Simulation summary

triclinic cesium magnesium beryllium iodide CsMgBeI5 (space group P1, triclinic) was studied in HSE06, where its mass density equals 3.713 g/cm3, its average nearest-neighbor distance equals 2.680 Å, its lattice constant a equals 6.509 Å, its lattice parameter b equals 7.044 Å, its c lattice constant equals 8.843 Å and its average I-site bond length (first coordination sphere) equals 2.467 Å.
In2Ga3As4Sb (space group I-4m2) was studied in PET-MAD-S 1.6 (machine-learned potential), where its heat of formation equals -0.3 eV/atom.
Within r2SCAN+D3(BJ), Sb4Se3 (space group R-3m) (+2% uniaxial strain along [1-100]) is found to have a lowest ω_opt(Γ) (< 0 if imaginary) of 24.38 1/cm.
Within HSE06, cubic Zr-Zn-Co-Al compound ZrZnCoAl (space group F-43m, cubic) is found to have an elastic stiffness c44 of 78.38 GPa, a ν (Hill average) of 0.339, a speed of sound (longitudinal, polycrystalline) of 5.662 km/s, a polycrystalline shear wave velocity of 2.792 km/s and a Debye temperature (elastic) of 381.4 K.
GaSbSeTe2 (space group C2/m) was studied in HSE12s, where its calculated band gap equals 0.4 eV.
tetragonal cesium scandium oxide CsScO2 (space group P4/nmm, tetragonal) was studied in PET-OMAD-S (machine-learned potential), where its lowest ω_opt(Γ) (< 0 if imaginary) equals 58.73 1/cm, its lattice thermal conductivity at 300 K, averaged over x, y and z equals 3.741 W/m-K, its κ_L (⊥ c, 300 K) equals 4.880 W/m-K, its phonon thermal conductivity along the c-axis at 300 K equals 1.464 W/m-K and its average lattice thermal conductivity of the isotopically pure crystal at 300 K equals 3.748 W/m-K.
Within MACE-MPA-0 (machine-learned potential), monoclinic AgSeO3 (space group P21/m, monoclinic) (under biaxial strain of +1.5% in the (001) plane) is found to have a strain energy of 1.833 meV/atom and an average in-plane stress (tensile positive) of 1.395 GPa.
Within SCAN+rVV10, tetragonal CuH4WNS4 (space group I-4, tetragonal) is found to have an atomic volume of 16 Å³/atom.
Within optB88-vdW, orthorhombic In2Ga3P2As3 (space group Imm2, orthorhombic) (under biaxial strain of +1% in the (001) plane) is found to have a calculated band gap of 0.0 eV.
Within rVV10, hexagonal MoSnS2Se2 (space group P-6m2, hexagonal) (remark: doubtful: it relaxed to a cell whose proportions differ from the given one's by over 8%; without LO-TO splitting) is found to have a top zone-centre optical mode of 407 1/cm.
Within LDA, orthorhombic magnesium mercury beryllium sulfide MgHgBeS3 (space group Imm2, orthorhombic) (under biaxial strain of -1.5% in the (001) plane) is found to have a strain energy of 2.198 meV/atom and an average in-plane stress (tensile positive) of -1.164 GPa.
Within LDA, monoclinic As2SeSBr2 (space group Pm, monoclinic) is found to have a ΔE_mix vs. P21/m AsSeBr and P21/m AsSBr of 1.712 meV/atom and a highest Gamma-point phonon wavenumber of the calculated cell of 315.6 1/cm.
monoclinic Hf-Zr-V compound HfZrV10 (space group C2/m, monoclinic) (ε_biax = +1.6% in the (001) plane, all other strains zero) was studied in MACE-MPA-0 (machine-learned potential), where its strain energy equals 6.287 meV/atom and its average in-plane stress (tensile positive) equals 4.089 GPa.
zinc-blende InP (space group F-43m) (+1.2% shear strain between [110] and [001]) was studied in WC, where its strain energy equals 0.495 meV/atom and its shearing stress equals 0.522 GPa.
Cu2AuIn (space group P4/mmm) was studied in r2SCAN (remark: without LO-TO splitting), where its top zone-centre optical mode equals 186 1/cm.
Within HSE06, Mg2HgO3 (space group R-3m) is found to have an effective mass of electrons of 0.38 m_e.